DFT results

- YAuSnSe₃ (#62): r2SCAN+rVV10 electron effective mass for density of states calculations 0.87 m₀, effective density of states in the conduction band at 300 K 2e+19 cm^-3, energy difference between the first and second conduction bands 0.00 eV, mh 0.45 m₀, hole DOS effective mass 0.48 m₀, effective DOS Nv (T = 300 K) 8.4e+18 cm^-3
- La2MgNi2 (Cmmm): r²SCAN ΔEf -0.3 eV per atom
- La₄Ga₂N (#139): r²SCAN ⟨q_Bader⟩(La) 1.35 e, ⟨q_Bader⟩(Ga) -1.79 e, ⟨q_Bader⟩(N) -1.82 e
- Hf₃ZnN (#12): r²SCAN imaginary part of the interband dielectric function at 0.5 eV 48, imaginary part of the interband dielectric function at 0.75 eV 35, imaginary part of the interband dielectric function at 1 eV 30, imaginary part of the interband dielectric function at 1.25 eV 27, imaginary part of the interband dielectric function at 1.5 eV 22, imaginary part of the interband dielectric function at 2 eV 21
- C₁₂H₁₈O₂S (#5): r2SCAN+rVV10 nearest-neighbour bond length d(H–O) 0.98 Å, nearest-neighbour bond length d(C–H) 1.08 Å, C–C nearest-neighbor distance 1.39 Å, nearest-neighbour bond length d(O–S) 1.52 Å
- Co₃Te₈ (#148): r²SCAN ⟨q_Bader⟩(Co) 0.20 e, ⟨q_Bader⟩(Te) -0.08 e
- FeTiRuO₆ (#163): r2SCAN+U Fe atomic magnetic moment μ(Fe) 3.98 μB, Ti atomic magnetic moment μ(Ti) 0.04 μB, Ru atomic magnetic moment μ(Ru) -1.43 μB, O atomic magnetic moment μ(O) -0.06 μB
- SrRhSn₃ (#107): r²SCAN imaginary part of the interband dielectric function at 3 eV 11, imaginary part of the interband dielectric function at 5 eV 7.7
- La₂PdZn₇ (#115): r²SCAN bulk resistivity times mean free path along the axis where the product is largest 22.3 ×10⁻¹⁶ Ω m²
- K₂CrSb₂S₆ (#12): r2SCAN+rVV10 Cr atomic magnetic moment μ(Cr) 2.64 μB, Sb atomic magnetic moment μ(Sb) -0.03 μB
- LaAg₈In₃ (#156): r²SCAN La 5d partial density of states at the Fermi level per eV per La atom 0.52, La 4f partial density of states at the Fermi level per eV per La atom 0.078, Ag 4d partial density of states at the Fermi level per eV per Ag atom 0.035, In 5s partial density of states at the Fermi level per eV per In atom 0.097, In 5p partial density of states at the Fermi level per eV per In atom 0.39
- MgIn2Te4 (I-4): HSE calculated smallest direct gap 2.03 eV, calculated band gap including spin-orbit coupling 1.72 eV, calculated Eg^dir (with SOC) 1.72 eV
- La₁₀Bi₈O₂₇ (#1): r²SCAN average electron effective mass 1.20 m₀
- Nb4InC2As (P-6m2): r²SCAN bulk resistivity times mean free path along the axis where the product is largest 36.2 ×10⁻¹⁶ Ω m²
- Ta₂CuZn₃ (#194): r²SCAN reflectance (λ = 450 nm) 49 %, reflectance (λ = 550 nm) 52 %, reflectance (λ = 633 nm) 58 %, reflectance (λ = 650 nm) 59 %
- LaC2AtO6 (C2/c): r2SCAN shifted to the HSE06 gap with spin–orbit coupling refractive index along the b axis at 589 nm 1.80, refractive index at 589 nm for light polarized at 16° to a 1.81, refractive index n for 589 nm light polarised at 48° to the c axis 2.05